Simulation summary

formula	space group	case	functional	remark	result
gas-phase reaction CoHCl → Co + HCl	-	-	transition-state theory on CCSD(T)//PBE0-D3(BJ)	not checked against measurements; a large T1 diagnostic	log10 of the high-pressure-limit rate constant in s⁻¹ at 200 °C -11.5; log10 of the high-pressure-limit rate constant in s⁻¹ at 300 °C -7.2; log10 of the high-pressure-limit rate constant in s⁻¹ at 400 °C -4.1
a-InZnO (In:Zn = 1:5)	-	Zn atom (bonded to 3 O; to 4 O without the defect; 2.40 Å from the defect) at interstitial H (charge -1; as a hydroxyl; nearest metals Zn at 2.4 Å, Zn at 2.5 Å, Zn at 2.5 Å, Zn at 2.6 Å and Zn at 2.7 Å)	DFT (r2SCAN)	such values missed their lab check; a learned potential made the glass; metals trap two of the electrons, and in HSE06 such forms are almost never as stable as charge +1; includes a lasting rearrangement of the glass	⁶⁷Zn quadrupolar coupling constant C_Q 9.4 MHz; η (EFG) 0.08
diamond cubic Si	-	substitutional Tl, charge -1, atom: Si with 3 Si at 2.33 Å and 1 Tl at 2.53 Å, 2.5 Å from the defect	HSE06 ΔSCF on r2SCAN geometries	such values missed their lab check; one k-point can split like atoms by about 0.3 eV; the frozen core may make Si's shifts 10 to 20% too large	Si 2p core-electron binding energy shift (ΔCEBE) relative to the pristine lattice -0.79 eV
isolated system of one neutral vanadium atom and one neutral bromine atom	-	lowest electronic state found, classical scattering, repulsive part of the potential, vs. center-of-mass energy	scalar-relativistic ωB97M-V	not checked against measurements	MTCS at 100 eV 3.97 Å²; MTCS at 300 eV 2.42 Å²; MTCS at 1000 eV 1.23 Å²; MTCS at 3000 eV 0.603 Å²
OH-terminated amorphous SiO₂ (4.1 OH nm⁻²)	-	band of the Si-O stretch of OH bonded to Si (mixed with the motion of the slab's own bonds; 2 modes per cell) at the reacting site after the step O-H* + O-SiMe2(NMe2)* → (O)2SiMe2* + HNMe2 (earlier: SiMe2(NMe2)2 binds at O-H and loses NMe2 as HNMe2), lateral cell size 1.5 nm²	DFT (PBEsol)	not checked against measurements; one small patch, and a learned potential made the glass; the product may have lower forms	IR intensity per cell from the dynamic dipole normal to the surface 70 km/mol
TiN	#225	I diffusing interstitially, at rest I takes a site of N and pushes that atom out, under 1 bar of I2, as if the solution stayed dilute and no compound formed	PBEsol + harmonic transition-state theory on rescaled r2SCAN geometries and vibrations	not checked against measurements; the small cell strains the interstitial, raising its energy; the small cell strains the saddle, raising its energy; a lower path may have been missed	base-10 logarithm of the permeability in atoms per meter per second at 100 °C -229.0; base-10 logarithm of the permeability in atoms per meter per second at 400 °C -119.1; base-10 logarithm of the permeability in atoms per meter per second at 800 °C -68.1
hcp Ru(0001) / 1 atomic plane of rock-salt TiN(001) / hcp Ru(0001) junction	-	layers given from bottom to top, coincidence supercell of 16:11:16 surface cells, strain ≤ 2.1%, close-packed directions rotated by 4° then 4° from one crystal to the next	LAK + Landauer transport	the same calculation in r2SCAN missed its lab check on sharp joins of pure metals; an idealized interface; a layer is distorted or partly rebuilt; a lower structure may exist	resistance–area product (RA) 1.49 fΩ m²; mean reflection coefficient for electrons 71.6 %; areal Landauer conductance 0.4813 ×10¹⁵ S/m²
amorphous indium gallium zinc oxide with an atomic ratio of In:Ga:Zn = 10:1:1	-	O atom (bonded to 3 In and 1 Zn; 3.86 Å from the defect) at interstitial H (charge +1; as a hydroxyl; nearest metals In at 2.6 Å, In at 2.7 Å, In at 2.7 Å, Ga at 2.9 Å and In at 3.0 Å)	HSE06 on r2SCAN geometries	such values missed their lab check; a learned potential made the glass	oxygen-17 quadrupolar coupling C_Q -2.12 MHz